Computed values

HSE06 on r2SCAN geometries run on amorphous InGaZnO₄, O atom (bonded to 2 In, 1 Ga and 1 Zn; 3.27 Å from the defect) at an O vacancy holding one H (charge +1; as H on metal; the missing O was bonded to 3 In and 1 Zn; nearest metals In at 2.1 Å, In at 2.3 Å, In at 2.4 Å, Zn at 2.4 Å and Zn at 3.0 Å) (remark: such values missed their lab check; a learned potential made the glass) finished: ¹⁷O quadrupole coupling constant (C_Q) = -3.05 MHz